Calculated properties

compound & symmetry & system & method & lowest optical phonon at the zone centre (negative if imaginary) [cm⁻¹] \\
\hline
monoclinic Mo$_{3}$SSe$_{4}$Te & No. 8 & (100)-plane biaxial strain: -2.4% & PET-OMat-S+D3(BJ) (machine-learned potential) & 82.97 \\
orthorhombic CrB & - & +2.25% shear, axes [001] and [010] & AM05 & 286.2 \\
trigonal ordered HgSe$_{0.5}$Te$_{0.5}$ & No. 156 & lattice parameters set to Cd$_{2}$SeTe values & r2SCAN meta-GGA & 14.06 \\
monoclinic Al4 Ga1 In1 Pd4 & C2/m & at 3 GPa & GGA-PBEsol & 57.29 \\